Simulation summary

r2SCAN+rVV10 gives BiCuVO6 (P-31m, no. 162) a formation energy from the elements of -1.45 eV/atom.

DFT (r2SCAN) gives ScZrMn3Co (Cm) a formation energy from the elements of -0.17 eV/atom.

DFT (r2SCAN) gives Ca4O3 (P-3) a formation energy from the elements of -2.71 eV/atom.

r2SCAN+rVV10 predicts that Cu2MgGeSe4 (I-4, no. 82) has a formation energy from the elements of -0.56 eV/atom.

DFT (r2SCAN) gives SrW2O7 (P-1, no. 2) a formation energy from the elements of -2.60 eV/atom.

r2SCAN+rVV10 gives MgGeBi2 (P2/m, no. 10) a formation energy from the elements of 0.02 eV/atom.

DFT (r2SCAN) gives NbFeGe (P-62m, no. 189) a formation energy from the elements of -0.35 eV/atom.

DFT (r2SCAN) predicts that PmScSiO5 (C2/c, no. 15) has a formation energy from the elements of -3.50 eV/atom.

r2SCAN+rVV10 gives CuBiSb2 (P-3) a formation energy from the elements of 0.08 eV/atom.

r2SCAN+rVV10 predicts that BiCuInSe4 (I-4m2, no. 119) has a formation energy from the elements of -0.25 eV/atom.

DFT (r2SCAN) gives LiSrCuO2 (Cm, no. 8) (treated as non-magnetic) a formation energy from the elements of -1.89 eV/atom.

DFT (r2SCAN) predicts that Mn2Ti3N5 (P4/mmm, no. 123) has a formation energy from the elements of -1.40 eV/atom.

Experimentally, V2O3 (R-3c) has a formation enthalpy of -296 kcal/mol (298 K). DFT (r2SCAN) gives V2O3 (Fddd, no. 70) a formation energy from the elements of -2.58 eV/atom.

DFT (r2SCAN) gives ZrNb2O5 (C2/m, no. 12) a formation energy from the elements of -2.82 eV/atom.

optB86b-vdW predicts that K3Cu5Te4 (P-3m1) has a formation energy from the elements of -0.38 eV/atom.

r2SCAN+rVV10 gives CoTa2S6 (P-1, no. 2) a formation energy from the elements of -0.94 eV/atom.

r2SCAN+rVV10 predicts that Re2RuZn2P3 (Pnma, no. 62) has a formation energy from the elements of -0.26 eV/atom.

r2SCAN+rVV10 predicts that Ge3As2Se3 (Cm, no. 8) has a formation energy from the elements of -0.12 eV/atom.

DFT (r2SCAN) gives FeIn2Si (P4/nmm, no. 129) a formation energy from the elements of -0.07 eV/atom.

DFT (r2SCAN) gives Cs3PrN2 (P-421m, no. 113) a formation energy from the elements of -0.50 eV/atom.

DFT (r2SCAN) gives Sc2Rh (I4/mmm, no. 139) a formation energy from the elements of -0.67 eV/atom.

DFT-PBEsol predicts that ordered FeAs0.5P0.5 (P21/m, no. 11) has a formation energy from the elements of -0.51 eV/atom.

DFT (r2SCAN) predicts that La3AgO5 (R3m, no. 160) has a formation energy from the elements of -3.06 eV/atom.

r2SCAN+U gives Ni2SiO5 (Pm, no. 6) a formation energy from the elements of -1.76 eV/atom.